Calculated properties

bilayer of GaSe-type GaInSe2 (Se-Ga-In-Se from the bottom) midway between AbbA BaaB and AbbA CbbC stacking, stacking listed bottom to top, anions in uppercase | optB86b-vdW (remark: not checked against measurements; sensitive to the choice of valence shells) | energy relative to AbbA BaaB stacking: 14.31 meV per unit cell | interlayer distance between facing atomic planes: 3.241 Å